Simulation summary

Task: estimate the MACE-MPA-0 (machine-learned potential) result for ordered MgSe0.8Te0.2 (I4/mmm).
Answer: G_Hill 37.11 GPa, polycrystalline Young's modulus (Hill) 91.51 GPa, C11 107.3 GPa, C12 31.42 GPa, C13 32.83 GPa and C33 105.5 GPa

Q: What does r²SCAN give for Sc3Ga2N5 (I-4m2) (-3.6% biaxial strain in the (001) plane)?
A: The calculated band gap is 2.10 eV.

Task: estimate the PET-OMat-S (machine-learned potential) result for Ni4Ag3 (I4/mmm) (remark: without LO-TO splitting).
Answer: maximum zone-center phonon frequency (no LO-TO splitting) 244 1/cm

Q: What does r²SCAN give for ZrTi3B2 (P-1) (-0.75% biaxial strain in the (100) plane)?
A: The unit-cell edge length a is 5.534 Å, the lattice parameter b is 5.486 Å, the lattice constant c is 6.179 Å, the density ρ is 5.139 g/cm^3, the avg. NN distance rNN is 2.184 Å and the shortest bond length from Zr to its first coordination sphere is 2.465 Å.

Q: What does LDA+U give for C18H19F2FeN6O3S2 (Cc)?
A: The calculated band gap is 1.09 eV.

Q: What does WC give for KAgTlAlS4 (I-4) (remark: doubtful: it includes the strain energy of another functional's geometry)?
A: The formation energy per atom is -0.71 eV/atom.

Q: What does r2SCANh give for Mg2C3 (Pnnm) (biaxially strained by -1% in the (001) plane)?
A: The calculated smallest direct gap is 3.733 eV.

Task: estimate the PET-OMat-S (machine-learned potential) result for AlB2-type VB2 (P6/mmm) ((0001) biaxial strain, ε∥ = -2.4%, ε⊥ = 0).
Answer: minimum optical phonon frequency ω_min at the Γ point (imaginary modes negative) 488.1 1/cm